## Ta$_{5}$WMo$_{4}$ in No. 123
DFT (r2SCAN) results
imaginary dielectric function ε$_{2}$ (interband only) at 0.5 eV: 43
imaginary dielectric function ε$_{2}$ (interband only) at 0.75 eV: 31
imaginary dielectric function ε$_{2}$ (interband only) at 1 eV: 26
imaginary dielectric function ε$_{2}$ (interband only) at 1.25 eV: 27
imaginary dielectric function ε$_{2}$ (interband only) at 1.5 eV: 22
imaginary dielectric function ε$_{2}$ (interband only) at 2 eV: 15

## Y$_{2}$Pt$_{6}$GaB in No. 166
DFT (r2SCAN) results
imaginary dielectric function ε$_{2}$ (interband only) at 3 eV: 11
imaginary dielectric function ε$_{2}$ (interband only) at 5 eV: 6.6

## Y$_{4}$NiIn in No. 216
DFT (r2SCAN) results
imaginary dielectric function ε$_{2}$ (interband only) at 0.5 eV: 63
imaginary dielectric function ε$_{2}$ (interband only) at 0.75 eV: 39
imaginary dielectric function ε$_{2}$ (interband only) at 1 eV: 31
imaginary dielectric function ε$_{2}$ (interband only) at 1.25 eV: 26
imaginary dielectric function ε$_{2}$ (interband only) at 1.5 eV: 23
imaginary dielectric function ε$_{2}$ (interband only) at 2 eV: 21

## tetragonal Mn$_{2}$B in No. 140
DFT (r2SCAN) results
imaginary dielectric function ε$_{2}$ (interband only) at 3 eV: 17
imaginary dielectric function ε$_{2}$ (interband only) at 5 eV: 13

## Sc$_{2}$PdO in No. 12
DFT (r2SCAN) results
imaginary dielectric function ε$_{2}$ (interband only) at 3 eV: 5.9
imaginary dielectric function ε$_{2}$ (interband only) at 5 eV: 6.2

## Ir5In7 in I4mm
DFT (r2SCAN) results
imaginary dielectric function ε$_{2}$ (interband only) at 0.5 eV: 70
imaginary dielectric function ε$_{2}$ (interband only) at 0.75 eV: 51
imaginary dielectric function ε$_{2}$ (interband only) at 1 eV: 35
imaginary dielectric function ε$_{2}$ (interband only) at 1.25 eV: 28
imaginary dielectric function ε$_{2}$ (interband only) at 1.5 eV: 25
imaginary dielectric function ε$_{2}$ (interband only) at 2 eV: 17

## LaCu$_{4}$Ga in No. 65
DFT (r2SCAN) results
imaginary dielectric function ε$_{2}$ (interband only) at 3 eV: 9.4
imaginary dielectric function ε$_{2}$ (interband only) at 5 eV: 7.6

## NdAsS in No. 62
DFT (r2SCAN) results
imaginary dielectric function ε$_{2}$ (interband only) at 0.5 eV: 14
imaginary dielectric function ε$_{2}$ (interband only) at 0.75 eV: 13
imaginary dielectric function ε$_{2}$ (interband only) at 1 eV: 15
imaginary dielectric function ε$_{2}$ (interband only) at 1.25 eV: 13
imaginary dielectric function ε$_{2}$ (interband only) at 1.5 eV: 12
imaginary dielectric function ε$_{2}$ (interband only) at 2 eV: 13

## Y$_{2}$PdCu in No. 123
DFT (r2SCAN) results
imaginary dielectric function ε$_{2}$ (interband only) at 3 eV: 5.8
imaginary dielectric function ε$_{2}$ (interband only) at 5 eV: 11

## Ru$_{2}$TiGa in No. 123
DFT (r2SCAN) results
imaginary dielectric function ε$_{2}$ (interband only) at 3 eV: 25
imaginary dielectric function ε$_{2}$ (interband only) at 5 eV: 11

## YPd9Ga2 in P4/mmm
DFT (r2SCAN) results
imaginary dielectric function ε$_{2}$ (interband only) at 3 eV: 12
imaginary dielectric function ε$_{2}$ (interband only) at 5 eV: 7.1

## La$_{6}$Zn$_{5}$Ga in No. 65
DFT (r2SCAN) results
imaginary dielectric function ε$_{2}$ (interband only) at 0.5 eV: 37
imaginary dielectric function ε$_{2}$ (interband only) at 0.75 eV: 26
imaginary dielectric function ε$_{2}$ (interband only) at 1 eV: 33
imaginary dielectric function ε$_{2}$ (interband only) at 1.25 eV: 37
imaginary dielectric function ε$_{2}$ (interband only) at 1.5 eV: 30
imaginary dielectric function ε$_{2}$ (interband only) at 2 eV: 21

## ScRh$_{2}$Zn in No. 123
DFT (r2SCAN) results
imaginary dielectric function ε$_{2}$ (interband only) at 0.5 eV: 37
imaginary dielectric function ε$_{2}$ (interband only) at 0.75 eV: 29
imaginary dielectric function ε$_{2}$ (interband only) at 1 eV: 20
imaginary dielectric function ε$_{2}$ (interband only) at 1.25 eV: 16
imaginary dielectric function ε$_{2}$ (interband only) at 1.5 eV: 18
imaginary dielectric function ε$_{2}$ (interband only) at 2 eV: 17

## Ba2AgZn in Amm2
DFT (r2SCAN) results
imaginary dielectric function ε$_{2}$ (interband only) at 3 eV: 5.3
imaginary dielectric function ε$_{2}$ (interband only) at 5 eV: 2.7

## CaCo2ZnGe2 in P-3m1
DFT (r2SCAN) results
imaginary dielectric function ε$_{2}$ (interband only) at 3 eV: 7.5
imaginary dielectric function ε$_{2}$ (interband only) at 5 eV: 7.9

## NiAl in P213
DFT (r2SCAN) results
imaginary dielectric function ε$_{2}$ (interband only) at 0.5 eV: 24
imaginary dielectric function ε$_{2}$ (interband only) at 0.75 eV: 58
imaginary dielectric function ε$_{2}$ (interband only) at 1 eV: 39
imaginary dielectric function ε$_{2}$ (interband only) at 1.25 eV: 32
imaginary dielectric function ε$_{2}$ (interband only) at 1.5 eV: 25
imaginary dielectric function ε$_{2}$ (interband only) at 2 eV: 13